We ran rigid-ion Morse (force field) on SnGe$_2$O$_6$ (space group C2, No. 5) and found that its elastic Debye temperature is 235.1 K. We ran HSEsol on Na$_4$MgTe$_2$Cl$_2$(100) surface (space group I4/mmm, No. 139) (11.8 Å thick) and found that its calculated smallest direct gap is 2.598 eV. We ran rev-vdW-DF2 on GeSb$_2$Se$_2$Te$_2$ (space group R3m, No. 160) and found that its volume is 28.5 Å³ per atom. We ran PBEsol on a neutral vacant titanium site (site 3 of 5) in Hf$_2$Ti$_5$IrSi$_8$ (space group Pm, No. 6) (32-atom supercell, elemental reference states) and found that its formation energy is 2.91 eV.